Calculated properties

Formula  Symmetry  Method  Remark  Result
ScMg2SnC  P4/mmm, tetragonal  DFT-r2SCAN  metallic, and in good metals electrons carry most of the heat  K/G 1.47; longitudinal speed of sound 6.22 km/s; shear sound velocity 3.72 km/s; Debye-averaged speed of sound 4.12 km/s; Debye temperature θ_D 470 K; κ_ph,min 1.1 W/mK
HfTi2As2  P4/mbm  DFT-r2SCAN  -  mean Hf Bader volume 18.0 Å³; mean Ti Bader volume 11.3 Å³; mean As Bader volume 21.9 Å³
W3MoTe6Se2  P3m1, trigonal  r2SCAN+rVV10  -  calculated band gap 0.37 eV
HfAl7  Fm-3m, cubic  DFT-r2SCAN  -  elastic tensor component C11 140 GPa; elastic tensor component C12 80.2 GPa; elastic tensor component C44 42.4 GPa
CsHP2O6  P-1, triclinic  r2SCAN with spin–orbit coupling  -  spin splitting of the valence band 0.00 meV; VB spin-splitting coefficient α 0.00 eV Å; conduction-band spin splitting Δ_c 0.00 meV; spin-splitting strength α in the conduction band 0.00 eV Å
Zr6SnTe  Pm-3, cubic  DFT-r2SCAN  -  mean net atomic charge of Zr from Bader analysis 0.54 e; mean net atomic charge of Sn from Bader analysis -1.68 e; mean net atomic charge of Te from Bader analysis -1.54 e
Mg2NbIr3  Cmmm, orthorhombic  DFT-r2SCAN  -  ω_p 2.49 eV; √⟨v_F²⟩ 4.27 ×10⁵ m/s; figure of merit ρ_0λ 39.4 ×10⁻¹⁶ Ω m²; smallest principal plasma frequency 1.51 eV; Drude plasma energy (maximum over directions) 2.89 eV; resistivity × MFP along the best axis 29.2 ×10⁻¹⁶ Ω m²
YTiZn2  P4/mmm, tetragonal  DFT-r2SCAN  -  ω_p 2.90 eV; √⟨v_F²⟩ 3.76 ×10⁵ m/s; figure of merit ρ_0λ 22.9 ×10⁻¹⁶ Ω m²; smallest principal plasma frequency 2.23 eV; Drude plasma energy (maximum over directions) 3.19 eV; resistivity × MFP along the best axis 19.8 ×10⁻¹⁶ Ω m²
C14H16O4S  P-1  r2SCAN+rVV10 shifted to the HSE06 gap  -  optical absorption edge at 1 μm⁻¹ (direct transitions only) 4.35 eV; calculated E_onset − E_g 0.04 eV; optical absorption edge at 10 μm⁻¹ (direct transitions only) 4.69 eV; direct absorption coefficient at 589 nm 0.00 per μm; limiting efficiency of a 0.5-micrometre-thick solar cell based on the direct absorption spectrum 0.0 %
MgCr2Te4  Fd-3m, cubic  r2SCAN+rVV10  -  calculated band gap 0.37 eV
RbKPuO4  Cmcm, orthorhombic  DFT-r2SCAN  -  energy above the ground-state hull 0.0 meV atom⁻¹; cohesive energy per atom 4.78 eV per atom; density 5.68 g/cm³; formation energy per atom including spin-orbit coupling -2.539 eV per atom
Hf4C2O  C2/m, monoclinic  DFT-r2SCAN  -  elastic tensor component C44 124 GPa; elastic tensor component C55 106 GPa; elastic tensor component C66 140 GPa; elastic tensor component C15 32.0 GPa; elastic tensor component C25 -24.0 GPa; elastic tensor component C35 -37.3 GPa